Simulation summary

Within r²SCAN ΔSCF on r²SCAN+rVV10 geometries, a surface O atom (bonded to Si, and to Hf of the adsorbate; 0.5 Å below the adsorbate-free surface's top heavy atom; one of 3 alike) beside the adsorbed product of the step O-H* + (O)2HfCl2* → (O)3HfCl* + HCl (earlier: HfCl4 binds at O-H and loses Cl as HCl, then the grafted group loses Cl as HCl to another O-H) on SiO$_{2}$ (amorphous, 4.1 surface OH per nm²) (θ = 0.69 nm⁻²) (remark: its lab check passed, but had no case like this; one small patch, and a learned potential made the glass; the surface is metastable, as it has a lower form; the product may have lower forms) is found to have an O 1s binding energy (referenced to the vacuum level of the adsorbate-free surface, calibrated to one measured line) of 537.43 eV, a ΔE$_{B}$(O 1s) relative to the substrate line of -0.77 eV, an O 1s XPS shift due to initial-state effects, measured from the substrate's own peak of -0.31 eV and a relaxation contribution to the O 1s chemical shift with respect to the substrate peak of -0.46 eV.